With HLE17, we obtain for hP12-WB₂ a DOS near E_F (about ±0.4 eV) of 0.273 states/eV per atom. With LDA, we obtain for CaLa2Pd3 in P4/mmm a DOS near E_F (about ±0.4 eV) of 0.659 states/eV per atom. With PBEsol, we obtain for In substituting for Mo in CrV2MoO6 in R3 (1 in 4) (remark: not the ground state; doubtful: the cell isn't fully relaxed) a DOS near E_F (about ±0.4 eV) of 0.492 states/eV per atom, a spin polarization near the Fermi level of 35.80 %, a net μ_spin per cell of 14.87 μ_B and a maximum local spin moment of 2.229 μ_B. Calculations on In₃GaP₂Sb₂ in Pm with TM yield a DOS near E_F (about ±0.4 eV) of 0.099 states/eV per atom. Calculations on a Sn_Ti center (site 3 of 3) in Ti₅Ga₂N₃ in R3̄m (5% Sn substitution) with r2SCAN yield a DOS near E_F (about ±0.4 eV) of 0.434 states/eV per atom. With OFR2, we obtain for a W_Al center in A15 Nb₃Al in Pm3̄n (substituted fraction x = 1/8) a DOS near E_F (about ±0.4 eV) of 1.137 states/eV per atom. Calculations on Zr₂V₃Ir in R3̄m with MGGAC (remark: doubtful: the average over energy may be far from the value at the Fermi level itself, and can even change the other way) yield a DOS near E_F (about ±0.4 eV) of 0.717 states/eV per atom. Calculations on a Pb_In center (next to 2 Ir) in BaIrIn₄ in Pmma (substituted fraction x = 1/16) with HISS yield a DOS near E_F (about ±0.4 eV) of 0.215 states/eV per atom. Calculations on a neutral Mg_Ga center in MgLaGa₂Al in I4̄m2 (cell size N_atoms = 25) with HSE06 yield a DOS near E_F (about ±0.4 eV) of 0.320 states/eV per atom. Calculations on a neutral Alᵢ center in Sc₄Pd₂Al in R3̄m (cell size N_atoms = 28) with v2-sregTM yield a DOS near E_F (about ±0.4 eV) of 0.797 states/eV per atom. Calculations on Ti₇Cr₆ in R3̄m with TM yield a DOS near E_F (about ±0.4 eV) of 1.241 states/eV per atom. With r²SCAN+rVV10, we obtain for an Ag_Ru center in TaMoRu₃Pt₃ in P6̄m2 (substituted fraction x = 1/9) a DOS near E_F (about ±0.4 eV) of 0.595 states/eV per atom.